Computed values

LiPSe2 (Cm, #8) by PET-MAD-S 1.6 (machine-learned potential) → E_form -0.55 eV per atom
Be12Co (I4/mmm), -0.5% biaxial strain in the (001) plane by PBE → average DOS within approximately ±0.4 eV of the Fermi level 0.165 states/eV per atom
YSc2N3 (P-3m1, #164) by PBEsol → cell parameter a 3.256 Å, c lattice constant 7.974 Å, density 5.008 g/cm³, average nearest-neighbor distance 2.287 Å
tetragonal BaTiO3 (P4mm, #99), +1% [001] uniaxial strain by PBE (remark: doubtful) → hole effective mass mh* harmonically averaged over directions 1.294 m_e
LaYSc2O6 (P-3m1, #164), biaxial ε∥ = +2%, (10-10) plane by PBE → atomic volume 14.8 Å^3/atom
VWNbO6 (Cm) by PBE → average DOS within approximately ±0.2 eV of the Fermi level 0.487 states/eV per atom, spin polarization P close to the Fermi level 5.94 %, largest on-site spin moment 1.659 μ_B
Ni4GeSi3 (Pm, #6), +1% [100] uniaxial strain by SevenNet-0 (machine-learned potential) → atomic volume 12.6 Å^3/atom
HfZrO4 (P2_1/m, #11) by PBEsol → atomic volume 20.7 Å^3/atom